DFT results

an O vacancy with added 2 H near the interface of amorphous Hf0.5Zr0.5O2 on amorphous SiO2, 1.2 Å into the amorphous Hf0.5Zr0.5O2 from interface 1 / TASK (remark: one site in one model; a metastable level in HSE06; the passivant doesn't stay bonded at the defect; its depth differs with its charge; the same calculation in HSE06 missed its lab check) / trap energy ET − EV for the +3/+2 transition, with respect to the a-Hf₀.₅Zr₀.₅O₂ valence band 0.24 eV